First-principles data

At the r2SCAN level, chlorine incorporated on the selenium sublattice (site 2 of 2) in Pb6SSe3Te2 (C2/m) (Cl doping level: 11.1%) shows a lattice parameter a of 7.684 Å, a b lattice parameter of 13.37 Å, a lattice parameter c of 7.726 Å, an average distance from the dopant site to its 6 nearest neighbors of 3.226 Å and a change in cell volume per atom of 0.904 %.
At the r2SCAN level, Ba2Ta5O9 (P4/mmm) shows a lattice parameter a of 4.175 Å and a lattice parameter c of 12.22 Å.
According to r2SCAN, La6CuSe5 (C2/m) has a lattice parameter a of 7.493 Å, a b lattice parameter of 12.96 Å, a lattice parameter c of 7.482 Å, a theoretical density of 6.266 g/cm3, an average nearest-neighbor distance of 3.028 Å and a β angle of the conventional unit cell of 109.5 °.
At the r2SCAN level, Ca2FeN2 (C2/m) (remark: not the ground state; doubtful: the run may have ended in a false, metastable or unconverged electronic or spin state) shows a lattice parameter a of 10.80 Å, a b lattice parameter of 4.938 Å and a lattice parameter c of 6.666 Å.